Simulation summary

Crystal, Symmetry, Case, Method, Mean atomic volume [Å³ per atom]
InScN2, R-3m, -, LDA, 11.6
hexagonal CsMgCl3, P63/mmc, -3% biaxial strain in the (0001) plane, optB88-vdW, 26.0
SnCuMg6, Amm2, +3% biaxial strain in the (001) plane, PBE, 21.8
Pb2SnFe6Si3, P3m1, -, PBE, 15.6
AlGaP2, R3m, -, GFN1-xTB (tight binding), 23.0
Al8RhNiIr2, C222, -, PBE, 15.8
ZnCdSe2, P-4m2, -, r²SCAN, 25.5
AlAg, R-3m, +2.4% biaxial strain in the (0001) plane, RPBE, 18.0
PbSi7C8, P3m1, at 8 GPa, LDA, 10.7
AuCuTe2, R-3m, -, PBEsol, 21.4
In2ZnGeO6, P-6m2, -, LDA, 11.6
AlB2N2P, P3m1, -, r²SCAN, 9.4